Simulation summary

[DFT (r2SCAN)] CaHgSn [P63mc]: root-mean-square Fermi velocity = 4.37 10⁵ m/s, ratio of the middle to the lowest plasma frequency = 1.6